Computed values

compound, symmetry, theory, heat of formation per volume by the RPA [kJ/cm³]
orthorhombic HfGe, Pnma, derived from r2SCAN and from the RPA on formation and cohesion (on r2SCAN's orbitals), 5.63
cubic Sc2Ni6B, Fm-3m, derived from r2SCAN and from the RPA on formation and cohesion (on r2SCAN's orbitals), 6.07